1. barium rhodium silicide Ba2Rh2Si [No. 166]: HSE06 calculated band gap Eg 0.00 eV
2. strontium calcium nickel silicide SrCaNi2Si2 [No. 99]: HSE06 calculated band gap Eg 0.00 eV
3. KAg2PO3S [No. 8]: PBEsol calculated band gap Eg 1.30 eV
4. Zn2SnGeN4 [No. 82], uniaxial [001] strain of +1%: HSE06 calculated band gap Eg 1.99 eV